First-principles data

| Compound | Space group | Case | Functional | Remark | Calculated smallest direct gap [eV] | experimental value |
|---|---|---|---|---|---|---|
| H2HfWO6 | R-3 | - | DFT-r2SCAN | - | 2.965 | - |
| rhombohedral TiMg₂GeO₆ | R3 | - | PBEsol0 | - | 5.795 | - |
| HfTiSSe3 | P3m1 | on the lattice of HfZrSSe3 | PBE+D3(BJ) | doubtful: the gap is so narrow that the bands may be crossed or inverted | 0.142 | - |
| CuPt-ordered Ga2PAs | R3m | - | HSEsol | - | 1.506 | GaP0.5As0.5 (alloy, F-43m): smallest direct gap 2.04 eV (polycrystal, 1e+17 carriers per cm³, 300 K, electroreflectance) |